Simulation summary

Q: What does SOGGA give for ZnInGaTe2S2 (space group P1)?
A: The formation energy from the elements is -0.46 eV per atom.

Task: estimate the rVV10 result for monoclinic ordered ZrS$_{1.5}$Te$_{0.5}$ (space group Pm).
Answer: formation energy from the elements -1.48 eV per atom